{"compound": "trigonal AgPbIrH6", "space_group": "P3m1, trigonal", "method": "LDA", "direction-averaged optical dielectric constant": 7.717, "static refractive index n(0) averaged over directions": 2.778, "birefringence (ne − no)": -0.402}
{"compound": "monoclinic B4As3P", "space_group": "Cm, monoclinic", "method": "r2SCAN", "direction-averaged optical dielectric constant": 9.049, "static refractive index n(0) averaged over directions": 3.008}
{"compound": "monoclinic Cs2KH6N3", "space_group": "Cm, monoclinic", "method": "PBEsol", "direction-averaged optical dielectric constant": 2.912, "static refractive index n(0) averaged over directions": 1.706}
{"compound": "BaSrCdCl6", "space_group": "Imm2", "method": "GAM", "direction-averaged optical dielectric constant": 3.146, "static refractive index n(0) averaged over directions": 1.774}
{"compound": "tetragonal ZnAt2", "space_group": "I-42d, tetragonal", "method": "r2SCAN", "direction-averaged optical dielectric constant": 4.828, "static refractive index n(0) averaged over directions": 2.197, "birefringence (ne − no)": 0.058}
{"compound": "tetragonal LiLa2AuO2Se2", "space_group": "P-4m2, tetragonal", "system": "+2.4% biaxial strain in the (001) plane, other dimensions held", "method": "r2SCAN+D3(BJ)-ATM", "direction-averaged optical dielectric constant": 6.847, "static refractive index n(0) averaged over directions": 2.617}
{"compound": "rhombohedral BaPbF6 (barium hexafluoroplumbate(IV))", "space_group": "R-3m, rhombohedral", "system": "on the lattice of BaSnF6", "method": "HLE16", "direction-averaged optical dielectric constant": 2.299, "static refractive index n(0) averaged over directions": 1.516, "birefringence (ne − no)": 0.060}
{"compound": "tetragonal Rb2TeBr6 (rubidium hexabromotellurate(IV))", "space_group": "I4/m, tetragonal", "method": "r2SCAN", "direction-averaged optical dielectric constant": 3.735, "static refractive index n(0) averaged over directions": 1.933, "birefringence (ne − no)": -0.008}
{"compound": "monoclinic Y2H2SOSe2", "space_group": "Pm, monoclinic", "method": "r2SCAN", "direction-averaged optical dielectric constant": 5.452, "static refractive index n(0) averaged over directions": 2.335}
{"compound": "BeCd3Se2Te2", "space_group": "Fmm2", "method": "r2SCAN+D3(BJ)-ATM", "direction-averaged optical dielectric constant": 6.992, "static refractive index n(0) averaged over directions": 2.644}
{"compound": "BaCa5Sr2Ta4O18", "space_group": "P-6", "method": "PBEsol", "direction-averaged optical dielectric constant": 3.705, "static refractive index n(0) averaged over directions": 1.925, "birefringence (ne − no)": -0.139}
{"compound": "rhombohedral CsZnCdBO3Cl2", "space_group": "R3, rhombohedral", "method": "PBEsol", "direction-averaged optical dielectric constant": 2.577, "static refractive index n(0) averaged over directions": 1.605, "birefringence (ne − no)": -0.011}
{"compound": "triclinic ordered Al0.5Ga1.5Te3", "space_group": "P1, triclinic", "method": "PBEsol", "remark": "doubtful", "direction-averaged optical dielectric constant": 11.13, "static refractive index n(0) averaged over directions": 3.336}
{"compound": "monoclinic ordered Sn0.75Ge0.25Se", "space_group": "Cm, monoclinic", "method": "PBEsol", "remark": "doubtful", "direction-averaged optical dielectric constant": 11.37, "static refractive index n(0) averaged over directions": 3.372}
{"compound": "tetragonal Cs2K2OAt2", "space_group": "I4/mmm, tetragonal", "system": "on the lattice of Cs2Rb2OAt2", "method": "PBEsol", "remark": "doubtful", "direction-averaged optical dielectric constant": 3.304, "static refractive index n(0) averaged over directions": 1.818}
{"compound": "orthorhombic Sr2GeO4 (strontium orthogermanate)", "space_group": "Ama2, orthorhombic", "system": "-3% biaxial strain in the (010) plane", "method": "r2SCAN+D3(BJ)", "direction-averaged optical dielectric constant": 3.180, "static refractive index n(0) averaged over directions": 1.783}
{"compound": "orthorhombic RbO2Cl", "space_group": "Cmcm, orthorhombic", "system": "+1% biaxial strain in the (001) plane, other dimensions held", "method": "PBEsol", "direction-averaged optical dielectric constant": 2.554, "static refractive index n(0) averaged over directions": 1.598}
{"compound": "monoclinic Tl2ZrCl4IBr", "space_group": "Cm, monoclinic", "system": "+3% biaxial strain in the (001) plane", "method": "PBEsol", "direction-averaged optical dielectric constant": 4.412, "static refractive index n(0) averaged over directions": 2.100}
{"compound": "triclinic Mg5ZnS2Se2Te2", "space_group": "P1, triclinic", "method": "r2SCAN", "direction-averaged optical dielectric constant": 4.727, "static refractive index n(0) averaged over directions": 2.174}
{"compound": "monoclinic Ag2GaBSe2S2", "space_group": "C2, monoclinic", "method": "r2SCAN", "direction-averaged optical dielectric constant": 7.320, "static refractive index n(0) averaged over directions": 2.705}
{"compound": "orthorhombic Zn2Cd3In2S8", "space_group": "F222, orthorhombic", "method": "PBEsol", "remark": "doubtful", "direction-averaged optical dielectric constant": 6.339, "static refractive index n(0) averaged over directions": 2.518}
{"compound": "Ba4SeTe3", "space_group": "Pmmm", "system": "at 6 GPa", "method": "PBEsol", "remark": "doubtful", "direction-averaged optical dielectric constant": 6.936, "static refractive index n(0) averaged over directions": 2.634}
{"compound": "orthorhombic BaSe3 (barium triselenide)", "space_group": "Aea2, orthorhombic", "method": "r2SCAN", "remark": "doubtful", "direction-averaged optical dielectric constant": 5.785, "static refractive index n(0) averaged over directions": 2.405}
{"compound": "rhombohedral Ba2SbBr", "space_group": "R-3m, rhombohedral", "method": "r2SCAN", "direction-averaged optical dielectric constant": 5.793, "static refractive index n(0) averaged over directions": 2.407}